bare monoclinic HfO2(-111), surface Hf atom (bonded to 6 O, and to F of the adsorbate; 0.9 Å below the adsorbate-free surface's top heavy atom; one of 3 alike) beside reacted SF4 (split into F3S (on Hf and O) and F (on Hf)), coverage 0.76 per nm² | HSE06 ΔSCF on r2SCAN+rVV10 geometries (remark: its lab check passed, but had no case like this; its calibration, in a metal, may not carry over; other products may be lower; less sure for a transition metal in a compound) | core-level Hf 4f7/2 binding energy (from the vacuum level of the adsorbate-free surface, calibrated to one measured line): 21.67 eV